First-principles data

The point defect P(O) in SrBi2O6 [P-31m] (1 of 18 replaced) was studied in HSE06 (remark: doubtful), where its computed width of the largest electronic gap close to EF equals 0.926 eV. In experiments on undoped SrBi2O6 (P-31m), the optical gap is 2.0 eV (diffuse reflectance).
Within WC, LaRh2NiB [P2/m] is found to have an average DOS within approximately ±0.4 eV of the Fermi level of 0.240 states/eV per atom.
Sc2MoSi2 [P4/mbm] was studied in r²SCAN+SOC, where its average DOS within approximately ±0.2 eV of the Fermi level equals 0.527 states/eV per atom.
Al substituting for Si in Rh3Si [I4/mcm] (1 in 8) was studied in r²SCAN, where its average DOS within approximately ±0.4 eV of the Fermi level equals 0.825 states/eV per atom.
Within r²SCAN, Pt2Si (diplatinum silicide) [P31m] is found to have an average DOS within approximately ±0.4 eV of the Fermi level of 0.173 states/eV per atom.
The neutral point defect V(La) in La2Pt3IrSn4 [C222] (30-atom supercell, referenced to the pure elements) was studied in r²SCAN+SOC (remark: doubtful: it includes the strain energy of another functional's geometry), where its E_f equals 4.31 eV.
Within PBEsol, a (110)-oriented surface of Mn2Fe2PdNi3 [P4/mmm] (3.7 Å thick) is found to have a specific surface energy of 2.25 J/m2.
Pt2Co3NiCu6 [Cm] was studied in MACE-MPA-0 (machine-learned potential), where its transverse wave speed cT in a polycrystalline solid equals 2.330 km s⁻¹ and its Debye characteristic temperature from elastic data equals 336.3 K.
A (110)-oriented surface of CaAg2TeSe4 [Imma] (14.1 Å thick) was studied in r²SCAN+rVV10 (remark: doubtful: it includes the strain energy of another functional's geometry), where its specific surface energy equals 0.41 J/m2.
Within PET-OMat-S (machine-learned potential), In2GaTe3 [C2/m] is found to have a formation energy from the elements of -0.27 eV atom⁻¹.
Within HSEsol, Cd substituting for Zr in beta-ZrSi [Cmcm] (12.5% Cd) is found to have an average DOS within approximately ±0.4 eV of the Fermi level of 0.306 states/eV per atom.
Within PET-OMat-S+D3(BJ) (machine-learned potential), Cd3Zn2S3Te2 [I-4m2] (remark: without LO-TO splitting) is found to have a highest phonon wavenumber at q = 0 (without LO–TO splitting) of 281 cm-1.